Calculated properties

When La₂PN (space group #13) (at 600 K) is calculated with r²SCAN, the phonon thermal conductivity in the a direction inside one 100 nm grain is 1.1 W/m-K, the lattice thermal conductivity along the b axis within a single 100 nm grain is 0.99 W/m-K and the lattice thermal conductivity along the c axis within a single 100 nm grain is 1.9 W/m-K.
We ran r²SCAN+rVV10 and r²SCAN on Bi₂TeS₂ (space group #160) (remark: signs depend on the cell's orientation) and found that its piezoelectric coefficient d15 is -36.7 pC/N, its piezoelectric coefficient d22 is 11.0 pC/N, its piezoelectric coefficient d31 is 0.6 pC/N and its piezoelectric coefficient d33 is -17.4 pC/N.